Calculated properties

Formula, Symmetry, Case, Method, Remark, Result
IrCo, R3m, "Ru substituting for Co (site 4 of 4), 25% Ru", DFT-PBEsol, not the ground state, average DOS within approximately ±0.4 eV of the Fermi level 1.121 states/eV per atom; spin polarization around the Fermi energy -19.45 %; total spin magnetic moment of the cell 4.766 Bohr magnetons; maximum site-projected spin moment 1.657 Bohr magnetons
PdNi5PtGe4, "P3m1, No. 156", "neutral vacant Ni site (VNi) (next to 6 Ge, 4 Ni and 1 Pt), 33-atom supercell", DFT-HSE06, -, average DOS within approximately ±0.4 eV of the Fermi level 0.356 states/eV per atom
Sr2Ni2Sb2N, "P-1, No. 2", -, DFT-PBEsol, -, average DOS within approximately ±0.4 eV of the Fermi level 0.566 states/eV per atom
Rh2Ag2Cu10TaAl, "Fmm2, No. 42", -, r²SCAN-L, -, average DOS within approximately ±0.4 eV of the Fermi level 0.606 states/eV per atom
MgLa2Ir3Ge4, "C222, No. 21", "Sb substituting for Ge (SbGe) (site 1 of 3), 1/12 substitution", DFT-PBEsol, -, average DOS within approximately ±0.4 eV of the Fermi level 0.565 states/eV per atom
V3NiO8, "C2, No. 5", "neutral interstitial H (H_i), 24-atom supercell", DFT-HSE06, -, average DOS within approximately ±0.4 eV of the Fermi level 0.018 states/eV per atom; total spin magnetic moment of the cell 7 Bohr magnetons; maximum site-projected spin moment 1.696 Bohr magnetons
Mg4Pt2GaSi, "P-6m2, No. 187", -, DFT-HSE06, -, average DOS within approximately ±0.4 eV of the Fermi level 0.152 states/eV per atom
Zr3Nb2MoN6, P3m1, "Ti substituting for Nb (site 2 of 2), 1 in 8", DFT-PBEsol, -, average DOS within approximately ±0.4 eV of the Fermi level 0.404 states/eV per atom
Ti6MoFe, "I4/mmm, No. 139", -, DFT-HSE06, -, average DOS within approximately ±0.4 eV of the Fermi level 0.888 states/eV per atom
Ti3TaSn2, "P-3m1, No. 164", -, optB88-vdW, -, average DOS within approximately ±0.4 eV of the Fermi level 0.854 states/eV per atom
Sc2NbSi2, P4/mbm, "W substituting for Sc, 1 in 12", DFT-r2SCAN, -, average DOS within approximately ±0.4 eV of the Fermi level 0.681 states/eV per atom
copper germanium sulfide, "Imm2, No. 44", "Cd substituting for Cu (CdCu), 1/10 substitution", DFT-r2SCAN, -, average DOS within approximately ±0.4 eV of the Fermi level 0.128 states/eV per atom